First-principles data

| Compound | Functional | Energy change for site exchange with a surface atom [eV] |
|---|---|---|
| a single Co adatom on Cu(110) under 3% of biaxial compression | r²SCAN+rVV10 | -0.022 |